Calculated properties

RuZnSn (Cmcm, orthorhombic) | r2SCAN | magnetic moment per atom 0.00 μB per atom
La3BC2O (Cmcm, orthorhombic) | r2SCAN | magnetic moment per atom 0.00 μB per atom
TiTa3Ni12 (Fmm2, orthorhombic) | r2SCAN | magnetic moment per atom 0.00 μB per atom
AgMn2Si2Te6 (P-31c, trigonal) | r2SCAN | magnetic moment per atom 0.83 μB per atom
Eu6ClF13 (P3, trigonal) | r2SCAN (remark: the magnetic order is undecided) | magnetic moment per atom 2.00 μB per atom
Zr3Si2AsSe3 (Pmmn, orthorhombic) | r2SCAN | magnetic moment per atom 0.00 μB per atom
FeGa (Pnma, orthorhombic) | r2SCAN (remark: the magnetic order is undecided) | magnetic moment per atom 1.24 μB per atom
VWNi2B2 (Cm) | r2SCAN | magnetic moment per atom 0.00 μB per atom
SrY2O4 (Pnma) | r2SCAN | magnetic moment per atom 0.00 μB per atom
Y2MgNiO6 (P21/c, monoclinic) | r2SCAN+U | magnetic moment per atom 0.00 μB per atom
Ca4Sb2Te (I-42d) | r2SCAN+rVV10 | magnetic moment per atom 0.00 μB per atom
MgSi4As18 (Pbam, orthorhombic) | r2SCAN+rVV10 | magnetic moment per atom 0.00 μB per atom